Simulation summary

## delafossite CuLaO2 (R-3m)
r2SCAN meta-GGA results
theoretical density: 5.38 g cm⁻³
formation energy with respect to competing phases: 19 meV per atom
cohesive energy E_c: 5.87 eV/atom

## CaB2O4(I)
r2SCAN meta-GGA results
theoretical density: 2.71 g cm⁻³
formation energy with respect to competing phases: 22 meV per atom
cohesive energy E_c: 6.60 eV/atom
observed: density = 2.7 g/cm³ (orthorhombic)

## tetragonal Ir3Co5P4 (P-42m)
DFT (PBE) results
theoretical density: 10.82 g cm⁻³
formation energy with respect to competing phases: 43 meV per atom
cohesive energy E_c: 5.55 eV/atom
total DOS at the Fermi energy: 0.48 per eV per atom

## rhombohedral AlGaPSe (R3m)
optB86b-vdW results
theoretical density: 3.77 g cm⁻³

## trigonal Pb2Nb2Zr2C3 (P-3m1), spin-unpolarized
r2SCAN+rVV10 results
theoretical density: 8.91 g cm⁻³
cohesive energy E_c: 6.71 eV/atom
total DOS at the Fermi energy: 0.316 per eV per atom

## GaAl (P3m1)
r2SCAN meta-GGA results
theoretical density: 4.79 g cm⁻³
cohesive energy E_c: 3.12 eV/atom
total DOS at the Fermi energy: 0.376 per eV per atom

## ErNiBC (P4/nmm)
r2SCAN meta-GGA results
theoretical density: 8.82 g cm⁻³
formation energy with respect to competing phases: -58 meV per atom
total DOS at the Fermi energy: 0.17 per eV per atom

## tetragonal PdHfMg (P4/nmm)
r2SCAN meta-GGA results
theoretical density: 9.28 g cm⁻³
formation energy with respect to competing phases: -16 meV per atom
cohesive energy E_c: 4.60 eV/atom
total DOS at the Fermi energy: 0.52 per eV per atom

## LaLuCu2 (Fm-3m)
r2SCAN meta-GGA results
theoretical density: 8.41 g cm⁻³
formation energy with respect to competing phases: 70 meV per atom
cohesive energy E_c: 4.16 eV/atom
total DOS at the Fermi energy: 0.64 per eV per atom

## vacancy-ordered double perovskite HfCs2Cl6
r2SCAN meta-GGA results
theoretical density: 3.78 g cm⁻³
formation energy with respect to competing phases: -69 meV per atom
cohesive energy E_c: 4.07 eV/atom
observed: density = 3.9 g/cm³ (single crystal)

## tetragonal Ga4Zn3Tl2S12 (I-4)
r2SCAN+rVV10 results
theoretical density: 4.60 g cm⁻³
formation energy with respect to competing phases: 51 meV per atom
cohesive energy E_c: 3.52 eV/atom

## hcp Pb (P6_3/mmc)
r2SCAN meta-GGA results
theoretical density: 11.12 g cm⁻³
formation energy with respect to competing phases: 16 meV per atom
cohesive energy E_c: 2.80 eV/atom
total DOS at the Fermi energy: 0.52 per eV per atom
observed: Pb (Fm-3m): density = 11.342 g/cm³ (near STP), cohesive energy = 2.03 eV per atom (0 K)

## tetradymite-type Bi2Te2Se (R-3m)
r2SCAN+D4 results
theoretical density: 7.48 g cm⁻³
formation energy with respect to competing phases: -12 meV per atom
observed: density = 8.08 g/cm³ (kawazulite, calculated from X-ray cell)

## cubic Cs2GeF6 (Fm-3m)
r2SCAN meta-GGA results
theoretical density: 4.14 g cm⁻³
formation energy with respect to competing phases: -65 meV per atom
cohesive energy E_c: 4.19 eV/atom
observed: density = 4.1 g/cm³ (298 K)

## Nb4ZnGe3 (I4/mcm)
r2SCAN meta-GGA results
theoretical density: 8.40 g cm⁻³
cohesive energy E_c: 5.25 eV/atom
total DOS at the Fermi energy: 0.374 per eV per atom

## tetragonal La4CaH14 (I4/m)
r2SCAN meta-GGA results
theoretical density: 4.78 g cm⁻³
formation energy with respect to competing phases: -8 meV per atom
cohesive energy E_c: 3.35 eV/atom

## monoclinic PbOF (C2/c)
optB86b-vdW results
theoretical density: 8.82 g cm⁻³
formation energy with respect to competing phases: 89 meV per atom

## YRuB2 (Pnma)
DFT (PBE) results
theoretical density: 7.02 g cm⁻³
formation energy with respect to competing phases: -12 meV per atom
cohesive energy E_c: 6.46 eV/atom
total DOS at the Fermi energy: 0.70 per eV per atom

## L12 Pt3Ga (Pm-3m)
r2SCAN meta-GGA results
theoretical density: 18.23 g cm⁻³
cohesive energy E_c: 5.43 eV/atom
total DOS at the Fermi energy: 0.684 per eV per atom

## ZrSeS (C2/m)
r2SCAN+rVV10 results
theoretical density: 3.75 g cm⁻³
cohesive energy E_c: 5.54 eV/atom

## thortveitite-type Ca2As2O7 (C2/m)
r2SCAN meta-GGA results
theoretical density: 3.59 g cm⁻³
formation energy with respect to competing phases: 9 meV per atom
cohesive energy E_c: 4.98 eV/atom

## hexagonal GaNb2Zr3Si3 (P6_3/mcm)
r2SCAN meta-GGA results
theoretical density: 6.53 g cm⁻³
cohesive energy E_c: 5.97 eV/atom
total DOS at the Fermi energy: 0.261 per eV per atom

## tetragonal Ga2ZrLi (P4/mmm)
r2SCAN+rVV10 results
theoretical density: 5.98 g cm⁻³
formation energy with respect to competing phases: 35 meV per atom
cohesive energy E_c: 3.94 eV/atom
total DOS at the Fermi energy: 0.26 per eV per atom

## tetragonal Pd4HgTb8Ba3O20 (I4/m)
r2SCAN meta-GGA results
theoretical density: 8.74 g cm⁻³
formation energy with respect to competing phases: 40 meV per atom